{"formula": "cubic Ta", "sg": "Im-3m", "case": "N bound to a monovacancy, exposed to NH3 and H2 at 1 bar each, equilibrium vacancy population, compound formation suppressed", "xc": "r2SCAN+rVV10 on rescaled r2SCAN geometries", "remark": "not checked against measurements", "log₁₀ ceq (dissolved N atoms per host atom, T = 100 °C)": -3.5}
{"formula": "hexagonal tantalum silicide TaSi2", "sg": "P6_222", "case": "N at an interstitial site, p(NH3) = p(H2) = 1 bar, assuming no compound formation", "xc": "RPBE on rescaled r2SCAN geometries", "remark": "not checked against measurements", "log₁₀ ceq (dissolved N atoms per host atom, T = 100 °C)": -35.1, "log₁₀ ceq (dissolved N atoms per host atom, T = 400 °C)": -19.0, "log₁₀ ceq (dissolved N atoms per host atom, T = 800 °C)": -11.4}